Simulation summary

When the reaction Hf(NMe2)4 → HfC8H24N4(H)* (in which the surface's O-H bond parts, with what it took from the surface in brackets; Hf(NMe2)4 = tetrakis(dimethylamido)hafnium) at a full inhibitor layer of octylphosphonic acid (bound by OctPO3H2 + OH* → PC8H17O3* + H* + H2O; 5.0 per nm²) on amorphous HfO<sub>2</sub> surface with an OH density of 6.7 nm⁻² (A = 1.19 nm² per cell) is calculated with HSE06-D3(BJ)//r2SCAN+rVV10 (remark: not checked against measurements; from a constrained structure, not a true saddle; one patch of a glass that a learned potential made; the reference layer relaxed to a lower form), the ΔE<sub>TS</sub> (vs. separated reactants) is 9.76 eV and the barrier height measured from the adsorbed state is 10.37 eV.